Fr2ZnCdAs2 [P-6m2], +1.5% biaxial strain in the (0001) plane, other dimensions held by r²SCAN+D4+SOC → strain energy per atom 4.638 meV atom⁻¹, mean in-plane normal stress in the tension-positive convention 1.415 GPa
Ta2Co2Al [P4/mbm], +3% biaxial strain in the (001) plane, other dimensions held by MS-B86bl (remark: doubtful) → strain energy per atom 32.73 meV atom⁻¹
orthorhombic Rh5Sn3 [Cmmm], -1.2% biaxial strain in the (001) plane by PET-MAD-S 1.6 (machine-learned potential) → strain energy per atom 3.064 meV atom⁻¹, mean in-plane normal stress in the tension-positive convention -2.611 GPa
monoclinic Ge2BiSc3Te8 [Pm], +1% uniaxial strain along [010] by r²SCAN+rVV10 → strain energy per atom 0.495 meV atom⁻¹, σ (uniaxial, tension positive) 0.581 GPa
orthorhombic MnCo5Tl6 [Cmmm], +2% biaxial strain in the (001) plane by r²SCAN (remark: doubtful) → strain energy per atom 3.697 meV atom⁻¹, mean in-plane normal stress in the tension-positive convention 1.625 GPa
cubic K3SbO4 [P-43n], -3% biaxial strain in the (001) plane by r²SCAN → strain energy per atom 10.38 meV atom⁻¹, mean in-plane normal stress in the tension-positive convention -2.641 GPa
hexagonal SrIr2In9 [P6/mmm], +2.4% biaxial strain in the (11-20) plane by MACE-MPA-0 (machine-learned potential) → strain energy per atom 4.230 meV atom⁻¹, mean in-plane normal stress in the tension-positive convention 1.095 GPa
hexagonal Ba3SrNb2O9 [P63/mmc], +2% biaxial strain in the (0001) plane by r²SCAN → strain energy per atom 6.507 meV atom⁻¹, mean in-plane normal stress in the tension-positive convention 3.296 GPa